Computed values

At the MACE-MPA-0 (machine-learned potential) level, Hf8In intermetallic in I4/mmm, no. 139 shows a Hill shear modulus of 41.57 GPa, a Young's modulus E in the Hill approximation of 111.1 GPa, an elastic stiffness c11 of 173.5 GPa, an elastic stiffness c12 of 62.68 GPa, an elastic stiffness c13 of 101.5 GPa and an elastic stiffness c33 of 137.0 GPa.

According to DFT-r2SCAN, the yttrium scandium gallium nitride Y2ScGaN4 in Pmmm, no. 47 has a calculated minimum direct energy gap of 0.872 eV.

According to DFT-HSE06, the titanium iron sulfide Ti4FeS4 in I4/m, no. 87 has a net magnetization of 0.20 Bohr magnetons per atom.

According to PET-OMAD-S (machine-learned potential), Ga3NPAs in Imm2 has a Hill shear modulus of 47.86 GPa, a Young's modulus E in the Hill approximation of 122.8 GPa, an isotropic Poisson ratio (VRH) of 0.283, a Vickers hardness HV from an empirical formula of 7.227 GPa, a polycrystalline P-wave velocity of 5.521 km/s and an aggregate shear-wave velocity VS of 3.037 km/s.

According to PET-MAD-S 1.6 (machine-learned potential), Hf2ZrRh6Ga3 intermetallic in Immm, no. 71 has an aggregate shear-wave velocity VS of 2.371 km/s and a θD from elastic constants of 318.2 K.

At the DFT-HSE06 level, SbAsO4 in I41md (on the lattice of RuAsO4) shows a calculated VBM–CBM gap of 1.80 eV.

According to DFT (LDA), Mo4GeSi7 in Pmm2 has an electronic DOS in a window of about ±0.4 eV centered on the Fermi energy of 0.128 states/eV per atom.

At the DFT-r2SCAN level, the titanium niobium boride Ti2NbB2 in P4/mbm, no. 127 shows a phonon resistivity ρph perpendicular to c at T = 300 K of 38.07 uOhm cm, a phonon contribution to the c-axis resistivity at 300 K of 18.19 uOhm cm, an electron-phonon coupling parameter of 0.625 and an electron mean free path at 300 K of 3.528 nm.

According to SevenNet-0 (machine-learned potential), Nb3Mn2Pd in P4/mmm has an elastic stiffness c44 of 57.55 GPa, an isotropic Poisson ratio (VRH) of 0.382, a polycrystalline P-wave velocity of 5.588 km/s, an aggregate shear-wave velocity VS of 2.441 km/s and a θD from elastic constants of 330.1 K.

According to MACE-MPA-0 (machine-learned potential), YPt3P in I4mm has a lowest zone-center optical phonon frequency (negative if imaginary) of 79.50 cm^-1.

According to DFT-PBEsol, the calcium zinc oxide CaZn5O6 in P31m, no. 157 has a θD from elastic constants of 372.6 K.

According to MACE-MPA-0+D3(BJ) (machine-learned potential), the zinc aluminum tin oxide ZnAl2SnO6 in P-3m1, no. 164 (+2.4% biaxial strain in the (0001) plane) has a strain energy Es of 11.27 meV atom⁻¹ and a mean biaxial stress (tension positive) of 6.118 GPa.